DFT results

compound & space group & system & method & result \\
\hline
MnRh & Pm-3m & +0.8% biaxial strain in the (110) plane & HSEsol & lowest optical-branch frequency at the BZ center (negative for an imaginary mode) 227.2 cm⁻¹ \\
BeCd$_4$Te$_5$ & R3m & uniaxial strain ∥ [0001]: +1% & DFT-r2SCAN & lowest optical-branch frequency at the BZ center (negative for an imaginary mode) 22.06 cm⁻¹; mean clamped-ion dielectric constant 7.415; zero-frequency electronic refractive index (directional average) 2.723 \\
NiHf$_2$Si$_2$ & Immm & constrained to the Hf$_2$PdSi$_2$ lattice & DFT-HSE06 & lowest optical-branch frequency at the BZ center (negative for an imaginary mode) 117.2 cm⁻¹ \\
Al$_4$Rh$_2$Pt & Cmmm & - & DFT-PBEsol & lowest optical-branch frequency at the BZ center (negative for an imaginary mode) 110.9 cm⁻¹; electron-phonon coupling constant λ 0.301; electron MFP at 300 K 15.77 nm \\